DFT results

| Formula | System | Functional | d_avg of the bonds involved in the stretching mode [Å] |
|---|---|---|---|
| hydroxylated (101) face of α-cristobalite SiO₂ with 4.9 OH nm⁻² present as single silanols | band of the O-H stretch of OH bonded to Hf (the highest in wavenumber of 3 such; one mode per cell) at the reacting site before the step Hf-O-H* + Hf(NMe2)4 → Hf-O-Hf(NMe2)3* + HNMe2 (earlier: HfCl4 binds at O-H and loses Cl as HCl, then H2O replaces the grafted group's Cl with OH, releasing HCl (three times)), in-plane cell area of 1.6 nm² | rev-vdW-DF2 | 0.964 |